DFT results

HSE06-D3(BJ) on r2SCAN+rVV10 geometries predicts that a single HF molecule on freestanding graphene with a pore formed by removing one six-carbon ring and substituting O for the 6 edge atoms (remark: r2SCAN+rVV10 missed its lab check on the few such cases measured; partly strain, at r2SCAN+rVV10's lattice constant) has an activation barrier Ea for the physisorbed species to penetrate the sheet of 0.168 eV.